DFT results

We ran PBE0-D3(BJ)//ωB97X-D3(BJ) on dissociative electron attachment to gas-phase MoCl₅(NiPr₂) forming NiPr₂⁻ and MoCl₅ (remark: not checked against measurements) and found that its 0 K thermochemical limit for the reaction is 0.45 eV.